Si(110) slab with H atoms on the remaining surface sites, band of the Si-H stretch of SiH bonded to three Si (3 modes per cell) at the reacting site before the step SiH2Cl* → SiH* + HCl(g) (at two bonded surface atoms (Si-SiH2Cl and Si-H)), supercell cross-section 1.3 nm² by PBEsol (remark: not checked against measurements; rough, from few k-points) → IR intensity per cell summed over both in-plane directions 270 km/mol
2×1-reconstructed (100) face of germanium with each row consisting of identically oriented OH–Ge–Ge–H dimers, band of the O-H stretch of OH bonded to Ge (2 modes per cell) at the reacting site after the step O-H* + MoO2Cl2 → O-MoO2Cl* + HCl, supercell cross-section 1.3 nm² by PBEsol (remark: not checked against measurements; the product may have lower forms) → infrared intensity I_⊥ (per cell, field perpendicular to the surface plane) 53 km/mol
β-Si3N4(0001) with 6.0 NH2 and 6.0 NH per nm², band of the symmetric N-H stretch of weakly hydrogen-bonded NH2 bonded to Si (one mode per cell) at the reacting site after the step N-H* + HfCp(NMe2)3 → N-Hf(C5H5)(NMe2)2* + HNMe2, 1.5 nm² cell by r2SCAN+rVV10 (remark: not checked against measurements; the product may have lower forms) → infrared intensity I_⊥ (per cell, field perpendicular to the surface plane) 2.7 km/mol
hydroxylated α-Al2O3(0001), with 15.3 bridging OH per nm², band of the skeletal bend at CH bonded to two C (mixed with the skeletal bend at C bonded to three C; one mode per cell) at the reacting site after the step O-H* + Hf(MeCp)2Me(OMe) → O-Hf(MeCp)2(OMe)* + CH4, 1.4 nm² cell by PBEsol (remark: not checked against measurements; the product may have lower forms; rough, from few k-points) → IR intensity per cell summed over both in-plane directions 0.1 km/mol